1. Sn6Pb6S8Te3Se [Cm, monoclinic]: LDA (remark: doubtful: it includes the strain energy of another functional's geometry) ΔH_mix relative to Pb3Sn3S4Se2 (P3m1) and Pb3Sn3S4Te2 (P3m1) 3.423 meV atom⁻¹
2. Sn6Pb6S8TeSe3 [Cm, monoclinic]: HISS+SOC (remark: doubtful: it includes the strain energy of another functional's geometry) ΔH_mix relative to Pb3Sn3S4Se2 (P3m1) and Pb3Sn3S4Te2 (P3m1) 3.032 meV atom⁻¹
3. Sn3Pb3S4TeSe [Cm, monoclinic]: r²SCAN (remark: doubtful: it includes the strain energy of another functional's geometry) ΔH_mix relative to Pb3Sn3S4Se2 (P3m1) and Pb3Sn3S4Te2 (P3m1) 4.225 meV atom⁻¹